Li2MgHfNb2W3O18 (P1) / DFT-r2SCAN / k²_max (thickness-shear mode) 43.8 % / highest e31,f of a substrate-clamped film 3.73 C/m² / highest thin-film figure of merit for energy harvesting (e31,f²/ε) 37.7 GPa